DFT results

Ca3SeO6 (R-3) / DFT-r2SCAN / ab-plane effective electron mass 0.65 m0 / effective mass of electrons along the crystallographic c axis 1.4 m0
Ag2BiAlS4 (Pmn2_1) / DFT-r2SCAN / calculated VBM–CBM gap 1.45 eV